First-principles data

| compound | case | method | remark | result |
|---|---|---|---|---|
| SiH3CH3 on the Si-terminated (111) facet of TiSi2 (C54 structure) after preadsorption of 10.3 CH3 per nm² | 1.36 nm² cell | rev-vdW-DF2 | the surface itself rearranges; the layer rearranges into a lower form than its reference; the layer has a lower arrangement that the search missed; may include a further rebuilding of the surface | net Bader charge on the adsorbate 0.00 e; work function change on adsorption -0.02 eV; highest harmonic wavenumber of the adsorbate 3025 cm-1 |
| adsorbed Mo(C6H6)2 on Mo(321) with preadsorbed NH at 10.8 per nm² | 1.67 nm² cell | rev-vdW-DF2 | an adsorbed state may be short-lived; it may split as it lands | net Bader charge on the adsorbate -0.03 e; work function change on adsorption -0.08 eV; highest harmonic wavenumber of the adsorbate 3075 cm-1 |
| SiH3(NiPr2) on the bare palladium (111) surface | coverage 0.95 per nm², intact | r²SCAN+rVV10 | at best metastable, as a reacted form is lower in r2SCAN+rVV10 | net Bader charge on the adsorbate 0.03 e; work function change on adsorption -0.42 eV |
| SiH3SiHSiH3 adsorbed on the Br-precovered (6.5 nm⁻²), Si-terminated (112) surface of tetragonal MoSi2 | 1.24 nm² cell | rev-vdW-DF2 | the surface itself rearranges; the layer rearranges into a higher form than its reference, and a lower one may exist; the layer has a lower arrangement that the search missed | net Bader charge on the adsorbate 0.10 e; work function change on adsorption -0.24 eV; highest harmonic wavenumber of the adsorbate 2177 cm-1 |
| CH2OH on Rh(211) in the presence of preadsorbed Cp (1.7 × 10¹⁴ cm⁻²) | 1.78 nm² cell | rev-vdW-DF2 | the search may have missed a lower arrangement of the layer | net Bader charge on the adsorbate -0.12 e; work function change on adsorption -0.05 eV; highest harmonic wavenumber of the adsorbate 3278 cm-1 |
| BH3 on B-precovered Ru(10-15) (11.8 B/nm²) | 1.35 nm² cell | rev-vdW-DF2 | - | net Bader charge on the adsorbate -0.21 e; work function change on adsorption -0.03 eV; highest harmonic wavenumber of the adsorbate 2462 cm-1 |
| cyclo[CCCHCHCH] adsorbed on Si-terminated PtSi(011) (axes b < a < c) precovered with 12.7 Pt per nm² | 1.58 nm² cell | rev-vdW-DF2 | the surface itself rearranges; the layer rearranges into a lower form than its reference; the layer is metastable | net Bader charge on the adsorbate -0.34 e; work function change on adsorption -0.34 eV; highest harmonic wavenumber of the adsorbate 3124 cm-1 |
| NH2 adsorbed on Si-terminated NbSi2(10-12) precovered with 5.9 N per nm² | 1.53 nm² cell | rev-vdW-DF2 | the surface itself rearranges; the layer has a lower arrangement that the search missed | net Bader charge on the adsorbate -0.69 e; work function change on adsorption -0.33 eV; highest harmonic wavenumber of the adsorbate 3462 cm-1 |
| Ru(cyclo[CCHCHCHCH])/RuAl(110) (mixed Al/Ru termination) | - | rev-vdW-DF2 | an adsorbate's ring lies on the surface, and has nearly left its metal | net Bader charge on the adsorbate -0.92 e; work function change on adsorption (one adsorbate per 1.01 nm²) -0.52 eV; highest harmonic wavenumber of the adsorbate 3099 cm-1 |
| Ni(CO)3 adsorbed on the Si-terminated NiSi2(111) surface precovered with 15.6 Si atoms/nm² | 1.15 nm² cell | rev-vdW-DF2 | - | net Bader charge on the adsorbate -0.29 e; work function change on adsorption 0.32 eV; highest harmonic wavenumber of the adsorbate 2030 cm-1 |
| Al(CH3)2Cl adsorbed on the mixed aluminum/iridium-terminated (110) face of IrAl already covered with 9.8 fluorine atoms per square nanometer | 1.02 nm² cell | rev-vdW-DF2 | the surface itself rearranges; the layer rearranges into a higher form than its reference, and a lower one may exist; an adsorbed state may be short-lived; it may split as it lands; the layer has a lower arrangement that the search missed; the search may have missed a lower arrangement of the layer; may include a further rebuilding of the surface | net Bader charge on the adsorbate 0.83 e; work function change on adsorption -0.51 eV; highest harmonic wavenumber of the adsorbate 3030 cm-1 |
| SiCl4/CoSi2(111) (Si termination, PF3 precoverage 1.8 nm⁻²) | 1.12 nm² cell | rev-vdW-DF2 | - | net Bader charge on the adsorbate -0.03 e; work function change on adsorption -0.12 eV; highest harmonic wavenumber of the adsorbate 595 cm-1 |
| CH3CHOH adsorbed on the (111) face of iridium after preadsorption of 1.9 C5H4CH3 groups per nm² | 1.61 nm² cell | rev-vdW-DF2 | - | net Bader charge on the adsorbate -0.14 e; work function change on adsorption -0.18 eV; highest harmonic wavenumber of the adsorbate 3400 cm-1 |
| SiMe3Cl adsorbed on chlorinated α-Al2O3(0001), with 5.1 terminal Cl and 5.1 bridging OH per nm² | coverage 0.73 per nm², intact | r²SCAN+rVV10 | - | net Bader charge on the adsorbate 0.05 e; vacuum level shift on adsorption -0.98 eV |
| CH3C(CH3)NCCH2* on Al/Cu-terminated η2-CuAl(001), Miller indices in the b < c < a setting | - | rev-vdW-DF2 | - | net Bader charge on the adsorbate -0.90 e; work function change on adsorption (one adsorbate per 1.23 nm²) -0.77 eV; highest harmonic wavenumber of the adsorbate 3089 cm-1 |
| acetic acid adsorbed on GaN(0001), with three Cl for every four top Ga atoms | coverage 0.95 per nm², intact | r²SCAN+rVV10 | the slab has an unscreened polarization field; a bond of the surface opens | net Bader charge on the adsorbate 0.03 e; vacuum level shift on adsorption -0.23 eV |
| SiHCl2 adsorbed on Si-terminated MnP-type RhSi(011) (axes b < a < c) precovered with 4.4 CH2CHCH2 per nm² | 1.58 nm² cell | rev-vdW-DF2 | the layer rearranges into a higher form than its reference, and a lower one may exist | net Bader charge on the adsorbate 0.05 e; work function change on adsorption 0.15 eV; highest harmonic wavenumber of the adsorbate 1510 cm-1 |